Calculated properties

Within HSE06, a (100) slab of indium aluminum antimonide InAl2Sb3 (#5) (thickness t = 13.3 Å) is found to have a theoretical bandgap energy of 1.3 eV.

MgCd2O3 (Cc) was studied in HSE06, where its theoretical direct gap Eg,dir equals 2.008 eV.

A lead dopant on an iron site in potassium ferrite (#122) (1 of 8 replaced) was studied in HSE06, where its theoretical widest band gap in the vicinity of the Fermi level equals 1.519 eV, its theoretical E_LUMO − E_HOMO equals 1.519 eV, its total magnetic moment per cell equals 4 μB and its max. atomic spin moment ms equals 3.887 μB.

Within HSE06, a hydrogen dopant on an oxygen site (site 7 of 8) in ZrSrP2O8 (#2) (1 of 32 replaced) is found to have a substitutional energy of 6.0 eV.